DFT results

## triclinic BeZn$_2$Hg$_2$Te$_5$ (No. 1)
DFT-PBEsol results
volume per atom: 28.9 Å³/atom

## tetragonal MoPd$_5$Ag$_2$ (No. 139)
DFT-PBEsol results
remark: doubtful: it relaxed to a cell whose proportions differ from the given one's by over 8%
volume per atom: 15.1 Å³/atom

## tetragonal MoGaO$_4$ (No. 88)
DFT-r2SCAN results
volume per atom: 9.7 Å³/atom

## monoclinic Au$_4$Ag$_2$LiCd$_2$ (No. 8)
PET-OMAD-S (machine-learned potential) results
volume per atom: 17.0 Å³/atom

## orthorhombic Ca$_3$Zn$_2$Cd$_2$ (No. 71)
DFT-HSE06 results
volume per atom: 27.1 Å³/atom

## monoclinic FeSbSe (No. 14)
PET-OMat-S (machine-learned potential) results
volume per atom: 18.1 Å³/atom

## monoclinic Na$_5$CuAs$_2$ (No. 12)
DFT-PBEsol results
volume per atom: 22.3 Å³/atom

## tetragonal BaCo$_2$Ge$_2$ (No. 139)
SevenNet-0 (machine-learned potential) results
volume per atom: 19.6 Å³/atom

## GdTlTe2 (R-3m)
DFT-r2SCAN results
volume per atom: 35.5 Å³/atom

## tetragonal Ag$_2$Al (No. 129)
DFT-PBEsol results
volume per atom: 16.4 Å³/atom

## CaMg3Cu3 (P63/m)
r²SCAN+D3(BJ)-ATM results
volume per atom: 18.9 Å³/atom

## monoclinic Cr$_2$Cu$_2$SbS$_6$ (No. 12)
DFT-r2SCAN results
volume per atom: 21.4 Å³/atom